DFT results

monoclinic RaSeO$_3$ (space group No. 11) was studied in r2SCAN, where its field gradient Vzz (Ra) equals -13.4 ×10²¹ V/m², its field gradient's asymmetry (Ra) equals 0.21, its field gradient Vzz (Se) equals -34.3 ×10²¹ V/m² and its field gradient's asymmetry (Se) equals 0.03.